ZnAgLiSiSe4 (I-4, no. 82) by optB88-vdW (remark: doubtful: it includes the strain energy of another functional's geometry) => formation enthalpy -0.59 eV per atom
CSi13 (R3m, no. 160) by DFT-HSE06 (remark: doubtful: it includes the strain energy of another functional's geometry) => formation enthalpy 0.16 eV per atom
Lu3LaS8 (P1, no. 1) by rev-vdW-DF2 (remark: doubtful: it includes the strain energy of another functional's geometry) => formation enthalpy -1.92 eV per atom
Ga2AgLiSe4 (I-4, no. 82) by DFT-PBEsol => formation enthalpy -0.65 eV per atom
ScRhCu2 (I4/mmm) by r2SCAN-L => formation enthalpy -0.45 eV per atom
YGeBi (Cmcm, no. 63) by SevenNet-l3i5 (machine-learned potential) => formation enthalpy -0.59 eV per atom
Ta4Cr (R-3m) by RPA@r2SCAN => formation enthalpy 0.04 eV per atom
Al2Mo5Ru (P-4m2, no. 115) by SOGGA11 => formation enthalpy -0.25 eV per atom
CuAlS2 (P-4m2) by DFT-PBEsol => formation enthalpy -0.83 eV per atom
TiHf3N4Br4 (Pm, no. 6) by r2SCAN+D3(BJ) => formation enthalpy -1.93 eV per atom
Al3TlP4 (P3m1, no. 156) by DFT-r2SCAN => formation enthalpy -0.48 eV per atom
ZnIrCa2C (P4/mmm, no. 123) by DFT (LDA) (remark: doubtful: it includes the strain energy of another functional's geometry) => formation enthalpy -0.24 eV per atom
RhNb3 (Fm-3m, no. 225) by RPA@r2SCAN => formation enthalpy -0.24 eV per atom
LaGeAl (P-6m2, no. 187) by PET-OMat-S (machine-learned potential) => formation enthalpy -0.71 eV per atom
In3GaP2Sb2 (Cm) by SG4 => formation enthalpy -0.06 eV per atom
Ba2Sr2Ca4Si3Ge (I4mm) by DFT-HSE06 => formation enthalpy -0.49 eV per atom
InSc2Te2S2 (C2/m, no. 12) by DFT-PBEsol => formation enthalpy -1.19 eV per atom
TiHf3CN3 (P3m1, no. 156) by DFT-PBEsol => formation enthalpy -1.54 eV per atom
CaSnO2 (Pmmn) by BEEF-vdW => formation enthalpy -2.14 eV per atom
Pd3LiAg2O6 (P2/m) by DFT (LDA) => formation enthalpy -0.87 eV per atom
WNbTi2N2 (P4mm, no. 99) by TM => formation enthalpy -0.59 eV per atom
Pb4S3Te (Amm2) by SevenNet-0 (machine-learned potential) => formation enthalpy -0.49 eV per atom
InAl3S4Se2 (Cm, no. 8) by DFT-r2SCAN => formation enthalpy -1.07 eV per atom
In3P2Sb (P-4m2, no. 115) by DFT-HSE06 => formation enthalpy -0.26 eV per atom